Calculated properties

Formula & Space group & System & Functional & Remark & Result \\
\hline
HF-assisted hydrolysis of the Si-Cl bond of Si(SiH3)3-Cl (cluster model of halogen-etched Si) in water & - & 3 additional explicit water molecules, 1 M etchant, associative mechanism & DLPNO-CCSD(T)/CBS//B3LYP-D4 plus ωB97M-V/SMD solvation & this method missed its lab check; the change with temperature is unreliable; the vibrations don't confirm a saddle & log₁₀(k_TST/s⁻¹) per bond (80 °C, [etchant] = 1 M) 4.2 \\
a-Al2O3 (7.2 OH/nm²) & - & reaction O-H* + MoOCl4 → O-MoOCl3* + HCl at a full inhibitor layer of aniline (bound by aniline + OH* → C6H6N* + H2O; 4.5 per nm²), less one molecule per cell,, 1.11 nm² periodic slab, gas held at 10 Pa & transition-state theory on HSE06-D3(BJ)//r²SCAN+rVV10 & not checked against measurements; from a constrained structure, not a true saddle; one patch of a glass that a learned potential made; the slab has a lower form; the true top may be higher; with estimated vibrations & log10 of the rate constant from the adsorbed state in s⁻¹ at 400 °C -1.0 \\
Si & - & pair made of an Au substitutional and a N substitutional, charge 0, spin 1, about C3v symmetry, nucleus: Si with 4 Si at 2.34 to 2.36 Å, 3.82 Å from the atom with the most spin, mean of 3 alike & r²SCAN on HSE06 geometries & the ground state is unsure; the isotropic part lacks core polarization & ²⁹Si a_iso 2.53 MHz; A_dip(²⁹Si) (A∥ = A_iso + 2A_dip) 0.42 MHz \\
O⁺ fragment ion production via e⁻ + TaOF3 → TaF3 + O⁺ + 2e⁻ in the gas phase & - & - & B2GP-PLYP-D3(BJ)//ωB97X-D3(BJ) & not checked against measurements & thermochemical threshold at 0 K 21.73 eV \\
reaction [RuCl2(CO)3]2(g) + 5 SiH4(g) → Ru2Si3(s) + 2 SiCl2(g) + 6 CO(g) + 10 H2(g) & - & - & ωB97M(2) with measured sublimation enthalpies and rev-vdW-DF2's formation energy of the solid & the same calculation in ωB97M-V missed its lab check & ΔH_r at 298 K 1.40 eV \\
gas-phase reaction Te(NH2)2 → Te(NH2) + NH2 & - & - & a collision-limit estimate on r²SCAN-D4//PBE0-D3(BJ) & not checked against measurements & upper bound on log10(k∞/s⁻¹) at 200 °C -5.3; upper bound on log10(k∞/s⁻¹) at 300 °C -1.2; upper bound on log10(k∞/s⁻¹) at 400 °C 1.6 \\
gas-phase dissociative ionization e⁻ + InMe(iBu) → In(iBu)⁺ + CH3 + 2 e⁻ & - & - & CCSD(T)//ωB97X-D3(BJ) & not checked against measurements & thermochemical threshold at 0 K 7.98 eV \\
Mo(110) with a terrace Cl coverage of 3.6 nm⁻² & - & etch step *MoCl2 + *Cl → MoCl3(g) (the Mo is an adatom, and takes Cl from the terrace), 1.12 nm² surface cell & r²SCAN+rVV10 & not checked against measurements; other bonds change too; the open-shell product is less sure & overall reaction energy to the desorbed products 6.09 eV; desorption energy of the volatile product 5.00 eV; desorption energy of the gaseous product from its lowest adsorbed form found 5.17 eV \\
gas-phase dissociative ionization e⁻ + GeCl2(OMe2) → GeCl2 + Me2O⁺ + 2 e⁻ & - & - & ωB97M-V//ωB97X-D3(BJ) & not checked against measurements & thermochemical threshold at 0 K 10.42 eV \\
regular Zn–O bond near the a-SiO2/a-InGaZnO4 interface (model 2) & - & 0.1 Å into the amorphous SiO2 from interface 1, total charge 0, reaction: Zn-O + H2O → Zn-OH + H-O & r²SCAN + harmonic transition-state theory & one path at one site in one model; only H's modes are counted, with one too many at the saddle; no tunnelling; not checked against measurements & k_H/k_D for the reverse reaction at 125 °C 1.8; k_H/k_D for the reverse reaction at 400 °C 1.4 \\
oxidation by aqueous HO2⁻ of the Ge–Ge bond in germanium modeled as a GeHF2–GeH3 cluster & - & 3 more waters included explicitly, 1 mol dm⁻³ etchant, oxidation proceeds stepwise & ωB97M-V/SMD//B3LYP-D4 & this method missed its lab check; no saddle was found, so a constrained structure stands in for it; in ωB97M-V/SMD it lies below a neighboring minimum, so is no barrier from that side & Gibbs energy of activation Δ‡G for TS1 measured from the isolated reactants (formation of the Ge-O bond, 25 °C) 18.7 kJ mol⁻¹ \\
polar orthorhombic (Pca21) HfO2 with La on 3.12% of the cation sites and Nb on 3.12% of the cation sites & - & stress-free, one quasi-random Hf30LaNbO64 cell & r²SCAN+rVV10 & - & average volume per cation 33.44 Å^3; mean anion polar displacement (fluorite reference) 0.285 angstrom \\
MoP & P-6m2, hexagonal & suspended (0001)-oriented film, 4.93 nm in thickness,, thickness 31 atomic layers, two Mo-terminated surfaces, T = 300 K, I ∥ [1-100] & r2SCAN meta-GGA & not checked against measurements & ballistic conductance divided by width (G_b/W) 36.6 G₀/nm; G_ballistic/A 0.575 ×10¹⁵ S/m²; ballistic G/A as a fraction of the bulk value 0.969; conductivity normalised by its bulk value at the same constant τ 0.779 \\
RuF3 adsorbed on Ru/Si-terminated CsCl-type RuSi(110) & - & - & rev-vdW-DF2 & this method missed its lab check & energy of adsorption (negative = exothermic) -3.98 eV; E_form (ref. Ru(s), HF(g), H2(g)) 0.46 eV \\
gas-phase ion-pair formation e⁻ + Rh(thd)(CO)2 → Rh(CO)2⁻ + thd⁺ (rearranged) + e⁻ & - & thd: 2,2,6,6-tetramethyl-3,5-heptanedionato & PBE0-D3(BJ)//ωB97X-D3(BJ) & not checked against measurements & thermochemical threshold at 0 K 8.25 eV \\
monoclinic ZrO2 & - & Cu-on-Zr substitution, charge +2, spin 3/2, about C1 symmetry, nucleus: Zr with 7 O at 2.04 to 2.36 Å, 2.36 Å from the atom with the most spin & HSE06 hybrid DFT & hardly checked against measurements for such a metal; a lower, rearranged state exists; the ground state is unsure; the isotropic part is numerically unsure by about 3 MHz; the isotropic part lacks core polarization & ⁹¹Zr isotropic hyperfine coupling constant 6.11 MHz \\
freestanding (100)-oriented antipolar Pbca HfO2 thin film with a thickness of 6 cation layers & - & HCl adsorbed on both surfaces at 2 per 26 Å² each, indexed to lattice parameters 10.0, 5.2 and 5.0 Å & one-shot HSE06 on r²SCAN+rVV10 orbitals and geometries & not checked against measurements; sensitive to the arrangement of H; the k-mesh can miss a band edge & bulk-referenced electron affinity (average of the two surfaces) 3.46 eV \\
non-crystalline In-Ga oxide of metal composition In:Ga = 1:1 & - & Ga atom (bonded to 4 O at 1.83 to 1.90 Å) (the lower in coupling of 2 such), quenched sample no. 3, free of defects & r²SCAN with semicore states & such values missed their lab check; a learned potential made the glass; the sign means little, as η is near 1 & gallium-71 quadrupolar coupling C_Q -16.1 MHz \\
acid ionization of [Co(C2H3N3)(H2O)5]³⁺ in water to H⁺ and the conjugate base [Co(C2H3N3)(OH)(H2O)4]²⁺ & - & ligand, in any protonation state: 1,2,4-triazole & ωB97M-V/SMD//B3LYP-D4 with no outer waters and a literature proton hydration energy & this method missed its lab check; the method's mean absolute error on like measurements is 4.1 log units & acid ionization constant (pK_a) at 25 °C -5.8; standard molar Gibbs energy of reaction at 25 °C -33.2 kJ mol⁻¹ \\
bixbyite In2O3 & Ia-3, cubic & Co at an interstitial site & DD-RSH-CAM & this charge state isn't settled & nearest-neighbour Co–O distance, charge state +3 1.89 angstrom; nearest-neighbour Co–O distance, charge state +2 2.12 angstrom \\
TiI3 on the Si-terminated C49-TiSi2(021) surface (a < c < b) & - & - & detailed balance with unit sticking on RPBE//rev-vdW-DF2 & the same calculation in rev-vdW-DF2 missed its lab check on binding energies & log10 of the desorption rate constant in s⁻¹ at 200 °C 4.9; log10 of the desorption rate constant in s⁻¹ at 300 °C 7.2; log10 of the desorption rate constant in s⁻¹ at 400 °C 8.8 \\
NO on the Si-terminated IrSi(011) surface (axes b < a < c) & - & - & r²SCAN+rVV10//rev-vdW-DF2 & the same calculation in rev-vdW-DF2 missed its lab check & energy of adsorption (negative = exothermic) -1.49 eV; formation energy referenced to gas-phase NH3, H2O and H2 2.97 eV \\
non-crystalline In-Zn oxide of metal composition In:Zn = 2:1 & - & O atom (bonded to 4 In; 3.08 Å from the defect) at an O vacancy holding one H (charge +1; as H on metal; the missing O was bonded to 4 In; nearest metals In at 2.1 Å, In at 2.2 Å, In at 2.6 Å, In at 3.0 Å and In at 3.5 Å) & LAK on r²SCAN geometries & such values missed their lab check; a learned potential made the glass & ¹⁷O quadrupolar coupling constant C_Q 1.52 MHz \\
ferroelectric LiNbO3 & R3c, rhombohedral & W-on-Nb substitution, dopant-favourable growth limit, (Δμ_W, Δμ_Nb) = (0, -2.36) eV with respect to the elements & r²SCAN with HSE06 band edges & not checked against measurements & defect formation energy of the +1 charge state for E_F at the valence band edge -3.77 eV; defect formation energy of the 0 charge state for E_F at the valence band edge 0.46 eV; formation energy with the Fermi level at midgap -1.26 eV \\